Simulation summary

Sc2Y4O9 (C2/m), (20-1)-oriented surface / r2SCAN / ionisation energy I at the semilocal level: 6.70 eV / semi-local DFT electron affinity (EA): 2.46 eV
ZnLi2SiTe2Se2 (Pc) / r2SCAN+rVV10 / ΔEf: -0.77 eV per atom
LiSbTe2 (R-3m), (10-14) surface / r2SCAN / valence band maximum below the vacuum level: 4.62 eV
tetragonal V5Si3, Cu in dilute solid solution / r2SCAN / copper heat of solution: 0.49 eV / solution energy of Cu at the solubility limit: 0.49 eV / change in supercell volume due to one Cu atom: 0.5 Å3 / heat of solution at saturation minus that from the element: 0.00 eV
orthorhombic BeSiN2 (Pna21) / r2SCAN, averaged at 300 K, over all directions / direction-averaged hole mass: 1.65 m₀
LiMgRhSn (F-43m) / r2SCAN / volumetric mass density: 6.49 g/cc / energy above the convex hull of competing phases: -14 meV/atom / cohesive energy: 3.55 eV per atom / DOS at the Fermi level: 0.39 per eV per atom
HfZn2K2SeS4 (C2/c), elements: metals / r2SCAN / lowest formation energy of an AB + BA antisite defect pair: 1.28 eV
WAg4S5 (I-4) / r2SCAN+rVV10 / ΔEf: -0.23 eV per atom
AsSBr (P2_1/c), (20-3)-oriented surface / r2SCAN+rVV10 / surface energy: 0.16 J m-2
MoBaO4 (Pnma) / r2SCAN+U / ion-clamped dielectric constant: 3.25 / lowest optical phonon frequency at Γ: -59 cm⁻¹ / maximum zone-center phonon frequency with LO-TO splitting: 940 cm⁻¹
KSbO3-type Ir3Bi3O11, neutral O vacancy (V_{O}), O-rich / r2SCAN / formation energy E_f: 2.49 eV
TaSn2Ga3Sr3O14 (P321) / HSE06 / net spin moment: 0.00 μB per atom